Simulation summary

We ran GGA-PBEsol on In7AlSb8 in Amm2 (-1% uniaxial strain along [010]) and found that its energy relative to the unstrained cell is 0.463 meV/atom and its uniaxial stress, positive in tension is -0.449 GPa.